Computed values

At the r²SCAN+rVV10 with HSE06 band edges level, monolayer SnSe on Zn(0001) (remark: this method failed a lab check: a barrier's change between two contacts, against spectra) shows an electron barrier of 0.696 eV and a hole barrier of 0.849 eV. According to r²SCAN with HSE06 band edges, the Os/CdSe(000-1) interface (remark: this method failed a lab check: a barrier's change between two contacts on one III–V crystal; this method failed a lab check: a barrier's change between two nitrides or other such compounds on Si or Ge) has an electron barrier of -0.209 eV and a hole barrier of 1.62 eV. According to r²SCAN+rVV10 with HSE06 band edges, the tetragonal SrGa4(101)/orthorhombic BaPdS2(010) interface (remark: this method failed a lab check: a barrier's change between two metals on one substrate) has an electron barrier of 0.132 eV and a hole barrier of 1.07 eV. At the r²SCAN+rVV10 with HSE06 band edges level, the cubic RuAl(100)/hexagonal Na3As(10-10) interface, lattice match 3 (remark: this method failed a lab check: a barrier's change between two metals on one substrate) shows an electron barrier of -0.331 eV and a hole barrier of 1.05 eV.